Simulation summary

According to HSE06, Hf₂ZrIn₃ in Cmmm, orthorhombic has an elastic Debye temperature of 296.2 K.